Simulation summary

Cs4ICl3 in Im-3m by r2SCAN+rVV10 => V/N 37.9 Å³ per atom